{"compound": "Ir(100): cyclo[C(O)CCHCHCHCH]* → cyclo[CCCHCHCHCH]* + O*", "method": "harmonic transition-state theory on r2SCAN+rVV10//rev-vdW-DF2", "remark": "the same calculation in rev-vdW-DF2 missed its lab check on barriers", "lg(k_fwd/s⁻¹) at 200 °C": -1.9, "lg(k_fwd/s⁻¹) at 300 °C": 0.9, "lg(k_fwd/s⁻¹) at 400 °C": 2.9, "log10 of the site-normalized backward rate constant in s⁻¹ at unit coverages, 300 °C": -3.3}
{"compound": "reaction CH4* → CH3* + H* on Al-terminated γ-TiAl(110) precovered with 4.4 Al(CH3) per nm²", "system": "slab area 1.37 × 10⁻¹⁴ cm² per cell", "method": "harmonic transition-state theory on RPBE//rev-vdW-DF2", "remark": "the reactant is unbound in this method, so this means little", "lg(k_fwd/s⁻¹) at 200 °C": -9.8, "lg(k_fwd/s⁻¹) at 300 °C": -6.3, "lg(k_fwd/s⁻¹) at 400 °C": -3.8}
{"compound": "the reaction Al(C2H5)2F* → Al(C2H5)F* + C2H5* on Al-terminated NiAl(100)", "method": "harmonic transition-state theory on rev-vdW-DF2", "remark": "this method missed its lab check on barriers; no saddle, as the path falls straight to the products", "lg(k_fwd/s⁻¹) at 200 °C": 13.0, "lg(k_fwd/s⁻¹) at 300 °C": 13.1, "lg(k_fwd/s⁻¹) at 400 °C": 13.0, "log10 of the site-normalized backward rate constant in s⁻¹ at unit coverages, 300 °C": 7.3, "log10 of the probability of reaction per surface impingement from the gas at 300 °C": 0.0}
{"compound": "formation of SiH2Cl* and Cl* from SiH2Cl2* on the Ni/Si-terminated NiSi(111) slab with PF3 preadsorbed at a surface density of 2.6 nm⁻²", "system": "slab area 1.16 × 10⁻¹⁴ cm² per cell", "method": "harmonic transition-state theory on r2SCAN+rVV10//rev-vdW-DF2", "remark": "the same calculation in rev-vdW-DF2 missed its lab check on clean surfaces' barriers; the saddle is mainly another motion than the bond's breaking", "lg(k_fwd/s⁻¹) at 200 °C": 6.2, "lg(k_fwd/s⁻¹) at 300 °C": 7.2, "lg(k_fwd/s⁻¹) at 400 °C": 7.9, "log10 of the site-normalized backward rate constant in s⁻¹ at unit coverages, 300 °C": -6.3, "log10(reaction probability per collision from the gas) at 300 °C, site blocking by the layer ignored": -5.6}
{"compound": "reaction Pt(MeCp)* + O* → Pt* + cyclo[C(CH3)(O)CHCHCHCH]* on Pt(111)", "method": "harmonic transition-state theory on optB88-vdW//rev-vdW-DF2", "remark": "the same calculation in rev-vdW-DF2 missed its lab check on barriers; the saddle is only one stage's, and another may be higher; the barrier may be too low, as DFT didn't follow the whole path; DFT didn't follow the whole path", "log10 of the forward rate coefficient in s⁻¹ per surface site at 200 °C, for unit coverages of the reactants": -2.6, "log10 of the forward rate coefficient in s⁻¹ per surface site at 300 °C, for unit coverages of the reactants": -0.2, "log10 of the forward rate coefficient in s⁻¹ per surface site at 400 °C, for unit coverages of the reactants": 1.5, "log10 of the site-normalized backward rate constant in s⁻¹ at unit coverages, 300 °C": 5.1}
{"compound": "reaction Si2H6* → 2 SiH3* on Si-terminated PtSi(011) (axes b < a < c) precovered with 3.8 CH2CHCH2 per nm²", "system": "slab area 1.58 × 10⁻¹⁴ cm² per cell", "method": "harmonic transition-state theory on RPBE//rev-vdW-DF2", "remark": "the barrier may be too high, as the path starts above the reactants' lowest state; the reactant is unbound in this method, so this means little", "lg(k_fwd/s⁻¹) at 200 °C": -6.9, "lg(k_fwd/s⁻¹) at 300 °C": -3.7, "lg(k_fwd/s⁻¹) at 400 °C": -1.6}
{"compound": "elementary step MoCl5(ads) + SiI3(ads) → MoCl4(ads) + SiClI3(ads) on Mo/Si-terminated tetragonal MoSi2(110)", "method": "harmonic transition-state theory on RPBE//rev-vdW-DF2", "log10 of the forward rate coefficient in s⁻¹ per surface site at 200 °C, for unit coverages of the reactants": 1.8, "log10 of the forward rate coefficient in s⁻¹ per surface site at 300 °C, for unit coverages of the reactants": 3.8, "log10 of the forward rate coefficient in s⁻¹ per surface site at 400 °C, for unit coverages of the reactants": 5.2, "log10 of the site-normalized backward rate constant in s⁻¹ at unit coverages, 300 °C": 4.1}
{"compound": "CH2CN* → CHCN* + H* on Al/Cu-terminated η2-CuAl(001) (axes b < c < a)", "method": "harmonic transition-state theory on optB88-vdW//rev-vdW-DF2", "remark": "the same calculation in rev-vdW-DF2 missed its lab check on barriers", "lg(k_fwd/s⁻¹) at 200 °C": 2.4, "lg(k_fwd/s⁻¹) at 300 °C": 4.3, "lg(k_fwd/s⁻¹) at 400 °C": 5.6, "log10 of the site-normalized backward rate constant in s⁻¹ at unit coverages, 300 °C": 5.2}
{"compound": "the reaction Sc(CH3NC(CH3)NCH2)Cp2* → ScCp2* + CH3NC(CH3)NCH2* on Sc/Si-terminated ScSi(010) (axes c < a < b)", "method": "harmonic transition-state theory on RPBE//rev-vdW-DF2", "remark": "an adsorbate's ring lies on the surface, and has nearly left its metal; only an estimate, as no saddle converged", "lg(k_fwd/s⁻¹) at 200 °C": 3.8, "lg(k_fwd/s⁻¹) at 300 °C": 5.4, "lg(k_fwd/s⁻¹) at 400 °C": 6.5}
{"compound": "the reaction Rh(Me-amd)(CO)2* + H* → Rh(CO)2* + HMe-amd* on Rh(111) precovered with 10.2 H per nm²", "system": "1.57 nm² cell, HMe-amd: N,N'-dimethylacetamidine, Me-amd: N,N'-dimethylacetamidinate", "method": "harmonic transition-state theory on optB88-vdW//rev-vdW-DF2", "remark": "the same calculation in rev-vdW-DF2 missed its lab check on clean surfaces' barriers; a ligand is bound by another atom than usual; the barrier may be far too high, as the path may not begin at the reactant's lowest pose; DFT didn't follow the whole path; may be too fast, as any rise to the separated fragments isn't counted", "log10 of the forward rate coefficient in s⁻¹ per surface site at 200 °C, for unit coverages of the reactants": 3.6, "log10 of the forward rate coefficient in s⁻¹ per surface site at 300 °C, for unit coverages of the reactants": 5.4, "log10 of the forward rate coefficient in s⁻¹ per surface site at 400 °C, for unit coverages of the reactants": 6.7}
{"compound": "reaction Ni(CH3CH(CH2)CH3)Cl* → Ni(CH3C(CH2)CH3)Cl* + H* on Al-terminated Ni2Al3(10-11)", "method": "harmonic transition-state theory on r2SCAN+rVV10//rev-vdW-DF2", "remark": "the same calculation in rev-vdW-DF2 missed its lab check on barriers; the barrier may be too low, as DFT didn't follow the whole path", "lg(k_fwd/s⁻¹) at 200 °C": 10.8, "lg(k_fwd/s⁻¹) at 300 °C": 11.1, "lg(k_fwd/s⁻¹) at 400 °C": 11.3, "log10 of the site-normalized backward rate constant in s⁻¹ at unit coverages, 300 °C": 9.1}
{"compound": "the reaction Hf(cyclo[CCHCHCHCH])Cp(NH)* → Hf(cyclo[CCHCHCHCH])(NH)* + (Cp)* on Hf/N-terminated HfN(100)", "method": "harmonic transition-state theory on rev-vdW-DF2", "remark": "this method missed its lab check on barriers", "lg(k_fwd/s⁻¹) at 200 °C": 3.1, "lg(k_fwd/s⁻¹) at 300 °C": 4.8, "lg(k_fwd/s⁻¹) at 400 °C": 5.9, "log10 of the site-normalized backward rate constant in s⁻¹ at unit coverages, 300 °C": 9.5}